DFT results

SnNbHf$_2$ [#123] was studied in HSE, where its N(E) within ~0.2 eV of E$_F$ equals 0.444 states/eV per atom, its mean magnitude of the group velocity on the Fermi surface equals 5.334 10⁵ m/s, its arithmetic mean of the Voigt and Reuss shear moduli equals 59.19 GPa, its Young's modulus (Voigt–Reuss–Hill average) equals 154.1 GPa, its elastic stiffness constant C$_{11}$ equals 177.3 GPa and its elastic stiffness constant C$_{12}$ equals 124.3 GPa.
Within r²SCAN, CoNiGeSi [Pmn21] (remark: doubtful) is found to have a N(E) within ~0.2 eV of E$_F$ of 0.307 states/eV per atom.